SrZnSeO5 (space group C2/c, no. 15) was studied in PBEsol, where its frequency of the lowest Γ-point optical mode (negative values denote imaginary frequencies) equals 15.24 1/cm.
Within PET-OMat-S (machine-learned potential), La2Ag6AlGa3 (space group P-6m2) is found to have a frequency of the lowest Γ-point optical mode (negative values denote imaginary frequencies) of 48.07 1/cm.
Within CHGNet 0.3.0+D3(BJ) (machine-learned potential), Y2GeMoO8 (space group I-4, no. 82) is found to have a frequency of the lowest Γ-point optical mode (negative values denote imaginary frequencies) of -74.80 1/cm.
Zr3N2 (space group R-3m, no. 166) (uniaxial [1-100] strain of -2.4%) was studied in PET-MAD-S 1.6 (machine-learned potential), where its frequency of the lowest Γ-point optical mode (negative values denote imaginary frequencies) equals 99.42 1/cm.
Within HSE06, MoWB (space group Cmcm, no. 63) is found to have a frequency of the lowest Γ-point optical mode (negative values denote imaginary frequencies) of 142.6 1/cm.
Within MACE-MPA-0 (machine-learned potential), Ce3CrN (space group Pm-3m) is found to have a frequency of the lowest Γ-point optical mode (negative values denote imaginary frequencies) of 60.66 1/cm.
Within PBEsol, Cu2HgGeS2Te2 (space group C2, no. 5) (+2% biaxial strain parallel to (010)) is found to have a frequency of the lowest Γ-point optical mode (negative values denote imaginary frequencies) of 41.25 1/cm.
MgHg2ZnTe4 (space group P-4m2, no. 115) (lattice parameters set to CdHg2ZnTe4 values) was studied in HSE06, where its frequency of the lowest Γ-point optical mode (negative values denote imaginary frequencies) equals 25.41 1/cm.